First-principles data

Compound  System  Functional  Remark  Average length of the stretching bonds [Å]  Longitudinal Cartesian force constant between the bonded atoms [eV/Å²]
Si(100)-(2×1), with one H on each dimer atom  band of the Si-Si stretch of Si bonded to three C and Si (mixed with the motion of the slab's own bonds; one mode per cell) at the reacting site after the step Si-H* + SiMe3(NMe2) → Si-SiMe3* + HNMe2, 1.2 nm² cell  r2SCAN+rVV10  the product may have lower forms  2.374  7.8